DFT results

crystal; space group; functional; K_R (300 K, r2SCAN+U) [GPa]
LiCuO2; I41/amd; r²SCAN+U, Reuss's bound at 300 K; 122.6
Mo2Si2O7; P21/c; r²SCAN+U, Reuss's bound at 300 K; 162.4
Li5V3O8; C2/m; r²SCAN+U, Reuss's bound at 300 K; 112.2
Y4Cr2NbSbO14; C2; r²SCAN+U, Reuss's bound at 300 K; 177.4